Computed values

At the hybrid DFT (HSE06) level, NpHICl (No. 160) shows a theoretical energy band gap of an isolated layer of 3.51 eV. According to DFT (r2SCAN), the (001) facet of Co₅Ir (No. 12) (top layer half a layer of Ir, then Co) has an electron work function of 4.6 eV. According to r2SCAN with HSE06 band edges, CaSc₂O₄ (No. 227) has a p-type pinning energy E_pin(p) − E_VBM of 1.96 eV and an E_C − E_F at the n-type dopability limit of 0.07 eV. At the hybrid DFT (HSE06) level, Cl incorporated on the O sublattice in GaNbO₄ (No. 12) (Wyckoff site 4i, x = 0.14, y = 0, z = 0.02) (remark: further charges may be stable) shows a trap level E_t − E_v (+1/0) of 3.93 eV and a trap depth E_c − E_t (+1/0) of 1.19 eV. According to DFT (r2SCAN), a neutral Mg-site vacancy in ordered Mg₀.₇₅Cd₀.₂₅O (No. 31) (Wyckoff position 4b (0.25, 0.66, 0.0), in the Mg-rich limit) has a formation energy of 9.3 eV. According to DFT (r2SCAN), the (001) facet of HoPdGa (No. 62) (top layer Ga, then Pd) has a mean in-plane tensile surface stress of 0.9 N/m. At the DFT (r2SCAN) level, a neutral C-site vacancy in β-Nb₂C (lattice site 1a (0 0 0), μ_C at the C-rich limit) shows a formation energy of 2.7 eV. At the r2SCAN with HSE06 band edges level, Li incorporated on the Sr sublattice in SrSi₇N₁₀ (No. 7) (in the growth environment that most promotes this defect) (remark: further charges may be stable) shows an E_f(q = 0, E_F = E_VBM) of 3.31 eV and an E_f(q = -1, E_F = E_VBM) of 4.38 eV. At the r2SCAN with HSE06 band edges level, Sb on Sn's site in MgSnN2 (Pna21) shows a trap level E_t − E_v (+1/0) of 2.24 eV and a trap depth E_c − E_t (+1/0) of 0.03 eV. At the r2SCAN+U level, a random alloy of Y2Mo0.25Ti1.75O7 (Fd-3m) shows a mixing enthalpy ΔH_mix of 2.3 meV per atom, a regular solution parameter Ω of 0.118 eV per shared site, a net spin magnetization of 0.05 μB per atom, a crystal density of 5.08 g cm⁻³ and a deviation from Vegard's law, (V − V_Vegard)/V_Vegard of 0.0 %. According to r2SCAN+rVV10 with HSE06 band edges, a H interstitial in LaBi₃Te₆ (No. 11) (in the growth environment that most promotes this defect) has an E_f(q = +1, E_F = E_VBM) of 1.09 eV and an E_f(q = -1, E_F = E_VBM) of 2.43 eV. According to DFT (r2SCAN), the (0001) facet of NiAs-type PtSn (top layer half a layer of Sn, then Pt) has an outward displacement of the outermost Sn atoms relative to the slab centre of -0.15 Å. According to hybrid DFT (HSE06), the (001) surface of Ca(H2SO4)2(HSO4)2 (P-1) (ending in HO over O, from the bulk band edges) has an EA of 1.3 eV. At the r2SCAN+rVV10 level, CaMo2O5(SeO3)2 (P-1) shows a layer thickness between outermost atomic planes of 5.94 Å, a layer-to-layer distance in the crystal of 6.57 Å and a shortest distance between atoms in adjacent layers of 2.77 Å. According to DFT (r2SCAN), a dilute Zn solute in L12 NiPt3 (Pm-3m) (remark: it replaces Ni) has an enthalpy of dissolution per solute atom at saturation of 0.03 eV and a solute relaxation volume of 1.9 Å³ per solute atom. According to r2SCAN+rVV10, the (001) facet of C₆H₆Cl₂FeN₂S₂ (No. 15) (top layer S, then H) has a mean in-plane tensile surface stress of 0.1 N/m. According to DFT (r2SCAN), the (001) facet of Sr₂BN₂F (No. 62) (top layer Sr, then N) has a theoretical forbidden gap width at the crystal surface of 2.52 eV. According to hybrid DFT (HSE06), a complex of Fe incorporated on the Ga sublattice and Ca incorporated on the Ga sublattice in alpha-GaN has a net spin magnetic moment m_s at defect charge +1 of 5 μB, a net spin magnetic moment m_s at defect charge 0 of 4 μB and a net spin magnetic moment m_s at defect charge -1 of 5 μB. According to r2SCAN+rVV10, the (210) facet of Ba₆ZrS₈ (No. 225) (top layer S, then 2 Ba (out of Ba₄S₂) and S, from the bulk band edges) has an EA of 1.9 eV. According to DFT (r2SCAN), a dilute Sn solute in delta-WN (P-6m2) (remark: it replaces W) has an enthalpy of dissolution per solute atom at saturation of 2.40 eV and a solute relaxation volume of 9.3 Å³ per solute atom. According to r2SCAN with HSE06 band edges, Li incorporated on the Zn sublattice in ZnGeAsP (No. 9) (in the growth environment that most promotes this defect) has a formation energy with the Fermi level at midgap of 0.24 eV. According to DD-RSH-CAM, an O-site vacancy in Ba₃Lu₄O₉ (No. 146) (at (0.0, 0.54, 0.58) on the 9b Wyckoff position) (remark: further charges may be stable) has a trap level E_t − E_v (+2/+1) of 4.11 eV, a trap depth E_c − E_t (+2/+1) of 2.31 eV, a trap level E_t − E_v (+1/0) of 4.89 eV and a trap depth E_c − E_t (+1/0) of 1.53 eV. At the r2SCAN+rVV10 level, SrMgSbBr (No. 166) shows a volume of 32 A^3/atom. According to r2SCAN with HSE06 band edges, Ba on K's site in KGeO(PO4) (Pna21) (site 4a at 0.11 0.19 0, in the growth that favours it most) has a formation energy with the Fermi level at midgap of 0.15 eV. At the r2SCAN with HSE06 band edges level, vanadium incorporated on the Ca sublattice in ordered Sr₀.₇₅Ca₀.₂₅O (No. 65) shows a no. of unpaired e⁻ (charge +3) of 0.00, a no. of unpaired e⁻ (charge +2) of 1, a no. of unpaired e⁻ (charge +1) of 2 and a no. of unpaired e⁻ (charge 0) of 3. At the r2SCAN+rVV10 with HSE06 band edges level, N on S's site in Ag2CdSnSe2S2 (Fmm2) shows a no. of unpaired e⁻ (charge 0) of 1 and a no. of unpaired e⁻ (charge -1) of 0.00. At the DFT (r2SCAN) level, the (001) facet of Pr₃Tl₅ (No. 63) (top layer Tl, then 2 Pr and, on the other side, top layer PrTl₃, then Tl) shows an avg. surface energy γ_s of 0.86 J m-2 and an average tensile surface stress (τ_11 + τ_22)/2 of 1.2 N/m. At the hybrid DFT (HSE06) level, N incorporated on the O sublattice in rhombohedral double perovskite Ba₂BiSbO₆ shows a trap level E_t − E_v (+3/+2) of 0.03 eV, a trap depth E_c − E_t (+3/+2) of 2.84 eV, a trap level E_t − E_v (0/−1) of 0.58 eV and a trap depth E_c − E_t (0/−1) of 2.29 eV. At the r2SCAN+U level, GaMoO4 (I41md) shows a shortest Mo–O distance of 1.89 Å and a shortest Ga–O distance of 1.96 Å. According to r2SCAN+rVV10 with HSE06 band edges, Si incorporated on the Al sublattice in CuHg₂AlSe₄ (No. 82) (in the growth environment that most promotes this defect) has a formation energy with the Fermi level at midgap of -0.02 eV. At the r2SCAN+rVV10 with HSE06 band edges level, Rb vacancy in Rb2Se2 (P-62m) (site 3g at 0.65 0 0.5, in the growth that favours it most) (remark: further charges may be stable) shows a formation energy with the Fermi level at midgap of 0.81 eV. At the r2SCAN+rVV10 level, a neutral H-site vacancy in PHF₄ (No. 14) (μ_H at the H-rich limit) shows a formation energy of 1.6 eV.